DFT results

clean Si(001)-(2×1) surface with Ge as the topmost atomic layer, reaction PH3(g) → PH2* + H* (dissociative adsorption) at the two atoms of one dimer (bare Ge and bare Ge), lateral cell area of 2.36 nm² / r2SCAN+rVV10 (remark: this method missed its lab check on barriers) / ΔE‡ (from the adsorbed state): 0.90 eV / apparent barrier referenced to separated reactants: -0.19 eV / barrier for the reverse reaction: 1.42 eV
biaxially strained H-covered Si(001)-(2×1), ε = +3.0%, reaction Ge2H6(g) + H* → GeH3* + GeH4(g) (exchange with a surface group; the molecule's Ge atom gives one of its own H atoms to the leaving group, and takes the surface's) at a surface Si atom, lateral cell area of 2.51 nm² / r2SCAN+rVV10 (remark: not checked against measurements) / ΔE‡ (from the adsorbed state): 1.64 eV / apparent barrier referenced to separated reactants: 1.26 eV / reverse activation barrier measured from the adsorbed final state: 1.57 eV / maximum uphill energy along the full pathway through desorption, from any state to any later one: 1.64 eV
methylated amorphous SiO2 (a model of SiOCH), with 2.8 Si-CH3 and 1.4 OH per nm², reaction Mo(C6H6)2 → Mo(C6H6)* + C6H6, 1.45 nm² cell / optB88-vdW//r2SCAN+rVV10 (remark: r2SCAN+rVV10 missed its lab check on barriers; a lower path may exist; from a constrained structure, not a true saddle; one patch of a glass that a learned potential made; the slab may have a lower form) / barrier height measured from the adsorbed state: 1.37 eV
clean TiN (100) facet, reaction [C4H7O]* + Mo(NtBu)2(NMe2)2 → NMe2* + [C4H7O]Mo(NtBu)2(NMe2)* (Mo(NtBu)2(NMe2)2 = bis(tert-butylimido)bis(dimethylamido)molybdenum) at a full inhibitor layer of butanal (bound by butanal → C4H7O* + ½ H2; 5.6 per nm²), slab cell with a surface area of 1.78 nm² / optB88-vdW//r2SCAN+rVV10 (remark: not checked against measurements; from a constrained structure, not a true saddle; its electronic state is in doubt) / barrier height measured from the adsorbed state: 6.13 eV
amorphous WO3 with an OH density of 4.1 nm⁻², as a model of native W oxide, reaction Hf(NEtMe)4 → Hf(NEtMe)3* + NEtMe* (Hf(NEtMe)4 = tetrakis(ethylmethylamido)hafnium), slab cell with a surface area of 1.46 nm² / r2SCAN+rVV10 (remark: this method missed its lab check on barriers; from a constrained structure, not a true saddle; one patch of a glass that a learned potential made) / barrier height measured from the adsorbed state: 0.32 eV / transition-state energy referenced to the reactants at infinite separation: -1.59 eV
amorphous HfO2 with 6.7 OH/nm², reaction RuCpEt(CO)2 → Ru(C5H5)(CO)2* + Et* (RuCpEt(CO)2 = dicarbonyl(cyclopentadienyl)(ethyl)ruthenium), slab cell with a surface area of 1.19 nm² / r2SCAN+rVV10 (remark: this method missed its lab check on barriers; a lower path may exist; a structure isn't fully relaxed; one patch of a glass that a learned potential made; the saddle may be that of another motion) / barrier height measured from the adsorbed state: 2.53 eV / transition-state energy referenced to the reactants at infinite separation: 1.48 eV
Ge(110) surface with its remaining dangling bonds terminated by H, reaction GeH3CH3(g) → GeH2CH3* + H* (dissociative adsorption) at two bonded surface atoms (bare Ge and bare Ge), lateral cell area of 1.36 nm² / rev-vdW-DF2//r2SCAN+rVV10 (remark: r2SCAN+rVV10 missed its lab check on barriers) / ΔE‡ (from the adsorbed state): 0.84 eV / apparent barrier referenced to separated reactants: 0.46 eV / barrier for the reverse reaction: 1.78 eV / overall activation energy, largest rise from any state to a later one: 0.84 eV
a-Si3N4 slab terminated by NH2 (4.3 nm⁻²) and NH (4.3 nm⁻²), reaction N-H* + SiH(NMe2)3 → N-SiH(NMe2)2* + HNMe2 (SiH(NMe2)3 = tris(dimethylamino)silane), slab cell with a surface area of 1.16 nm² / ωB97M-V//r2SCAN+rVV10 (remark: r2SCAN+rVV10 missed its lab check on barriers; its edge-sharing tetrahedra may be unusually reactive; one patch of a glass that a learned potential made; the adsorbed and transition states count from slightly different forms of the surface; the slab has a lower form) / barrier height measured from the adsorbed state: 1.42 eV